Formula	Symmetry	System	Functional	E_strained − E_unstrained [meV atom⁻¹]	Axial stress under uniaxial loading (tensile positive) [GPa]
ScLuB2O6	No. 148	uniaxial [0001] strain of +1%	PET-OMat-S (machine-learned potential)	0.458	1.377
AlB2PAs2	No. 44	uniaxial [010] strain of -1%	PET-OMat-S (machine-learned potential)	1.099	-2.158
TeO2 (tellurium dioxide)	No. 43	uniaxial [010] strain of -1%	r2SCAN	0.640	-1.199
GeSiC2	P-6m2	+1.5% uniaxial strain along [1-100]	rev-vdW-DF2	4.348	6.207